Simulation summary

According to LDA, the (100) facet of tetragonal NZr<sub>2</sub> (P4<sub>2</sub>/mnm, tetragonal) (t<sub>film</sub> = 10.7 Å) has a density of states within about 0.2 eV of the Fermi level of 0.907 states/eV per atom.